First-principles data

DFT (r2SCAN) gives the (100) surface of MoSi2 (I4/mmm) (C11b structure, 16.0 Å slab, relaxed in the 1×1 cell, cut between atomic planes 1.60 Å apart, with Mo and Si outermost on both sides, for the outermost Si atom) an outward displacement from the ideal bulk position of -0.09 angstrom, a magnitude of the lateral shift from the unrelaxed bulk position of 0.09 angstrom, a q_Bader of -0.08 e and a d_min(Si-Si) of 2.516 angstrom. DFT (r2SCAN) predicts that the (100) face of nickel monoaluminide (Pm3̄m, cubic) (Ni atom 1.31 Å below the topmost atom on the Al-terminated side of a relaxed 17.2 Å thick (1×1) slab, other side Ni-terminated, cleaved between planes 1.43 Å apart) (remark: r2SCAN probably overstates the clean faces' magnetism) has an outward displacement from the ideal bulk position of 0.06 angstrom, a magnitude of the lateral shift from the unrelaxed bulk position of 0.00 angstrom, a q_Bader of -2.16 e and a d_min(Ni-Al) of 2.412 angstrom.